We ran r2SCAN on tetragonal spinel NbZnLiO4 and found that its powder d_eff is 0.00 pm/V and its d_max for E(2ω) ∥ E(ω) is 0.00 pm/V.

When La2MgO2Se2 (P-4m2) (at 600 K) is calculated with r2SCAN, the lattice heat conductivity is 3.4 W/(m K), the phonon thermal conductivity of the isotopically pure crystal is 3.4 W/(m K), the lattice thermal conductivity at a grain size of 100 nm is 2.8 W/(m K), the lattice thermal diffusivity αL is 1.8 mm²/s, the constant-volume heat capacity is 1.84 MJ/(m³ K) and the specific-heat-weighted anharmonic phonon linewidth in percent of frequency is 3.2.

We ran HSE06 + SOC on p-type conduction in Cd4SeS3 (Pmn21, orthorhombic) and found that its thermopower at 600 K for a doping level of 1e+18 cm⁻³ is 646 uV/K, its thermopower at 600 K for a doping level of 1e+19 cm⁻³ is 449 uV/K, its thermopower at 600 K for a doping level of 1e+20 cm⁻³ is 259 uV/K and its thermopower at 600 K for a doping level of 1e+21 cm⁻³ is 109 uV/K.

We ran r2SCAN on Sr3La(CN2)2F5 (Cm) (remark: signs depend on the cell's orientation) and found that its second-harmonic generation coefficient d12 is 1.87 pm/V, its second-harmonic generation coefficient d32 is 1.66 pm/V, its second-harmonic generation coefficient d33 is -0.97 pm/V, its second-harmonic generation coefficient d13 is -0.70 pm/V, its second-harmonic generation coefficient d11 is 0.57 pm/V and its second-harmonic generation coefficient d31 is 0.41 pm/V.